Crystal, Space group, Method, Result
Zn₆Au₂Ag, "C2/m, no. 12", r2SCAN, reflectance (450 nm) 63 %; reflectance (550 nm) 78 %; reflectance (633 nm) 82 %; reflectance (650 nm) 82 %
Tb₂CuS₂O₁₂H₄, "P2₁/c, no. 14", r2SCAN, electron effective mass 8.80 m_e
La4BiNS2, Cmcm, r²SCAN+rVV10, unscreened plasma energy of free electrons 2.07 eV; least unscreened plasma energy over polarisations 1.22 eV; lowest plasmon 12.09 eV; sunlight absorbed by an opaque piece 65 %; daylight through a 10 nm film 53 %; width of hyperbolic range 0.17 eV
Au₂CuPt, "P4/mmm, no. 123", r2SCAN, nearest neighbours (Cu–Au) 2.80 Å; nearest neighbours (Pt–Au) 2.80 Å